Calculated properties

A neutral Br monovacancy in CsCdCl$_2$Br (P4/mmm) (40-atom cell, μ$_i$ = μ$_i$(pure element)) was studied in SevenNet-l3i5+D3(BJ) (machine-learned potential), where its formation energy equals 1.88 eV.